Computed values

r2SCAN run on PtAl2 (platinum dialuminide) (space group Fm-3m), fluorite lattice, pulled along [210], free to deform laterally and in shear (remark: past the first instability in r2SCAN) finished: separation of the neighboring aluminum atoms pulled apart most under tensile loading to 25% strain = 3.697 Å, separation of the neighboring aluminum atoms pulled apart most under tensile loading to 27.5% strain = 3.761 Å, separation of the neighboring aluminum atoms pulled apart most under tensile loading to 30% strain = 3.825 Å, separation of the neighboring aluminum atoms pulled apart most under tensile loading to 32.5% strain = 3.886 Å, separation of the neighboring aluminum atoms pulled apart most under tensile loading to 35% strain = 3.939 Å, separation of the neighboring aluminum atoms pulled apart most under tensile loading to 37.5% strain = 3.983 Å
r2SCAN run on Ti2AlN (space group P63/mmc), MAX phase, tensile loading along [2-1-10] under uniaxial-stress conditions (remark: past the first instability in r2SCAN) finished: separation of the neighboring aluminum atoms pulled apart most under tensile loading to 20% strain = 3.571 Å, separation of the neighboring aluminum atoms pulled apart most under tensile loading to 22.5% strain = 3.646 Å, separation of the neighboring aluminum atoms pulled apart most under tensile loading to 25% strain = 3.720 Å, separation of the neighboring aluminum atoms pulled apart most under tensile loading to 26.2% strain = 3.757 Å
r2SCAN run on Al3Sc (scandium trialuminide) (space group Pm-3m), L12, (001)[110] shear, remaining stress components relaxed to zero finished: d(Al–Al) (most elongated Al–Al bond, shear strain γ = 17.5%) = 3.131 Å, d(Al–Al) (most elongated Al–Al bond, shear strain γ = 21%) = 3.192 Å